optB88-vdW//rev-vdW-DF2 run on hydrogen transfer step MeC(NiPr)2* + NH3* → MeC(NiPr)(NHiPr)* + NH2* on Cu(111), HiPr-amd: N,N'-diisopropylacetamidine, iPr-amd: N,N'-diisopropylacetamidinate (remark: the same calculation in rev-vdW-DF2 missed its lab check) finished: E_act vs. separately adsorbed reactants = 0.79 eV
rev-vdW-DF2//r²SCAN+rVV10 run on Si(100)-(2×1), with one H on each dimer atom, etch step (*Ge)(*Si)(*SiH)SiH + H2O2(g) → (*Ge)(*Si)SiH(OH) + *SiH(OH) (H2O2 breaking the Si-Si dimer bond; Ge in place of one of the site's Si neighbours), 1.18 nm² cell (remark: not checked against measurements) finished: E_ads of the reactant prior to reaction (more negative = stronger binding) = -0.21 eV, energy of the product relative to the separated reactants = -5.00 eV
r²SCAN ΔSCF on r²SCAN+rVV10 geometries run on bare Rh(111), F atom (bonded to Mo; F-Mo 1.87 Å) of intact adsorbed MoF6, coverage 1.01 per nm² (remark: not checked against measurements; a charge-transfer final state, so the main line may lie higher) finished: F 1s core-level shift (CLS) from F bound to Mo in gas-phase MoF6 after conversion to the vacuum scale by adding the adsorbate-free surface's work function = -5.20 eV, final-state contribution to the F 1s core-level shift relative to F bonded to Mo in gas-phase MoF6, with the work function of the adsorbate-free surface added = -2.77 eV
r²SCAN+rVV10 run on Pca2₁ ZrO2 with 3.12% Sr on cation sites, compensated by vacancies on 1.56% of O sites, Zr31SrO63 SQS (one configuration), (001) film, in-plane strain -3% biaxial, single domain, long axis labelled 1, polarization axis labelled 3 with its sense taken from the fluorite parent (remark: not checked against measurements) finished: elastic stiffness C44 = 90 GPa, elastic stiffness C55 = 96 GPa, elastic stiffness C66 = 137 GPa
r²SCAN+rVV10 on r²SCAN geometries run on added Cu atom in a-HfO2, +1 charge state, average over supercells (remark: not checked against measurements; a learned potential made the glass; a lower path may be missing) finished: E_m for migration 10 Å away from the lowest-energy site = 2.34 eV
rev-vdW-DF2 run on Ti(C2H4)Cl3* → TiCl3* + C2H4* step on the Al-terminated (110) facet of γ-TiAl finished: transition-state Ti–C bond length for the bond being broken = 3.81 Å, TS imaginary mode frequency with a frozen slab (absolute value) = 43 cm^-1, q_ads(TS), net Bader charge = -2.38 e, zero-point vibrational energy correction to the forward reaction barrier = -0.02 eV
r²SCAN run on amorphous InZnO_x (In/Zn = 5/1), In atom (bonded to 5 O; to 6 O without the defect; 2.62 Å from the defect) at an O vacancy holding two H (charge 0; as two H on metals; the missing O was bonded to 4 In and 1 Zn; nearest metals Zn at 1.7 Å, In at 2.4 Å, In at 2.6 Å, In at 2.7 Å and In at 2.7 Å) (remark: such values missed their lab check, which had only other elements; a learned potential made the glass) finished: quadrupole coupling constant C_Q of ¹¹⁵In = -165 MHz, quadrupolar asymmetry parameter η_Q = 0.29
rev-vdW-DF2 run on one boron atom incorporated on the silicon sublattice of CoSi2 at 3.8 Å below the Co/Si-terminated (110) face (remark: this method missed its lab check on pure metals) finished: substitutional incorporation energy (B source: gaseous BH3 minus 3/2 H2, Si sink: crystalline Si) = 0.32 eV
HSE06 on r²SCAN geometries run on amorphous In-Ga-Zn oxide (In:Ga:Zn = 2:3:1), O atom (bonded to 3 Ga and 1 Zn; 3.54 Å from the defect) at an O vacancy holding one H (charge +1; as H on metal; the missing O was bonded to 1 In and 2 Ga; nearest metals Ga at 1.7 Å, In at 2.0 Å, Ga at 2.8 Å, Ga at 2.9 Å and Ga at 3.3 Å) (remark: such values missed their lab check; a learned potential made the glass) finished: NQCC C_Q for ¹⁷O = -1.75 MHz
rev-vdW-DF2//PBE0-D3(BJ) run on the gas-phase reaction Al(C2H5)2Cl → AlH(C2H5)Cl + C2H4 (remark: the same calculation in ωB97M-V missed its lab check on main-group barriers) finished: enthalpy barrier at 298 K for one step = 117.1 kJ mol⁻¹
B2GP-PLYP-D3(BJ)//ωB97X-D3(BJ) run on InBr2I → InBrI + Br (gas phase) (remark: not checked against measurements) finished: bond dissociation energy at 0 K = 3.09 eV
HSE run on GaAs, N–vacancy complex (N_As–V_As), lowest-energy structure taken separately for each charge finished: (+1/-1) transition level above the valence band = 0.78 eV, d(E_T − E_V)/dp, +1/-1 level = -53 meV/GPa, rate of change with pressure of E_C − E_T for the (+1/-1) level = 171 meV/GPa
r²SCAN+rVV10 run on Cu monomer on bare InP(110) (remark: this method missed its lab check on metal adatoms) finished: adsorption energy relative to the free atom (negative = bound) = -2.617 eV
rev-vdW-DF2 run on the reaction Mo(N(CH3)2)3N* → Mo(N(CH3)2)2N* + N(CH3)2* on Mo/N-terminated β-Mo2N(001) (remark: this method missed its lab check) finished: activation energy (E_a) relative to the adsorbed reactant state = 0.65 eV
RPBE on rescaled r²SCAN geometries run on MoP (space group No. 187), freestanding 1.11 nm thick membrane with (0001) surface orientation, made, 7 atomic layers, Mo-terminated on both sides, ordered F adlayer of 5.5 atoms/nm² on the top surface (remark: functionals differ widely on its moments) finished: maximum atomic magnetic moment = 0.00 μB
r²SCAN run on Be and Ti co-doped wurtzite AlN (8.33% and 8.33% of cation sites, respectively), fully relaxed, single Al40Be4Ti4N48 SQS finished: open-circuit longitudinal sound velocity along the c axis = 10.41 km/s
rev-vdW-DF2//r²SCAN+rVV10 run on freestanding WSe2 monolayer with adsorbed NH3, molecular adsorption, coverage 0.66 nm⁻² (remark: not checked against measurements) finished: energy of adsorption, negative when adsorption is favorable = -0.15 eV
HSE run on 4H-SiC, B–F complex (B_C–F_C), lowest-energy structure taken separately for each charge (remark: its two charges lie on unlike sites or axes; not checked against measurements) finished: (+2/0) transition level above the valence band = 1.45 eV, d(E_T − E_V)/dp, +2/0 level = -1 meV/GPa, rate of change with pressure of E_C − E_T for the (+2/0) level = 3 meV/GPa
RPBE ΔSCF on r²SCAN+rVV10 geometries run on gaseous triethoxoaluminium (Al(OEt)3), C atom (bonded to 2 H, O and C; one of 3 alike), one molecule in free space (remark: its lab check passed, but lacked some of these elements) finished: C 1s core-electron binding energy (CEBE) relative to vacuum after calibration to a single measured line = 291.92 eV, C 1s XPS peak shift in binding energy, referenced to C with 4 bonded H neighbours in CH4 vapour = 1.08 eV
LDA run on a bilayer of WSSe (S-W-Se from the bottom) on WSe2 in AbA BaB stacking, sites lettered from the bottom, anions in capitals, strained to a common lattice (remark: not checked against measurements) finished: valence band maximum with respect to the top-surface vacuum level = -4.684 eV, energy of the conduction band bottom with the top-side vacuum level set to zero = -3.627 eV
ωB97M-V//ωB97X-D3(BJ) run on gaseous LuCl, name: lutetium monochloride finished: Lu 6s AO contribution to the ionized MO (vertical ionization) = 85 %, Lu 5d AO contribution to the ionized MO (vertical ionization) = 4 %, fraction of the orbital vacated by vertical ionization not spanned by the occupied free-atom shells = 6 %, r_rms (ionized orbital, vertical ionization) = 2.0 Å
scalar-relativistic MP2 run on an isolated pair of neutral Ca and Sb atoms, lowest electronic state found, spin-unrestricted (remark: unlike r2SCAN's) finished: number of excess majority-spin electrons at a distance of 0.25 Å = 3
HSE run on Al3Ir (space group No. 194) (remark: not checked against measurements; the lattice has imaginary phonons at 295 K in one or more functionals) finished: S_F, summed over both spins = 10.6 Å⁻², mean Fermi velocity v_F = 7.15 ×10⁵ m/s, g(E_F), electronic density of states per atom at the Fermi level = 0.201 states/(eV atom)
HSE06 (relaxed in HSE06) + transition-state theory with r²SCAN prefactors run on V_O defect in amorphous In-Ga oxide, In/Ga = 3/1, 180-atom model no. 8 (remark: a learned potential made the glass; not checked against measurements; the highest saddle's energy is only estimated; corrected for the glass's own relaxation) finished: E_a from an Arrhenius fit of the defect diffusivity over 100–400 °C, charge state +2 = 1.62 eV, log10 of the frequency factor D_0 for diffusion in cm²/s, charge +2, 100–400 °C = 0.5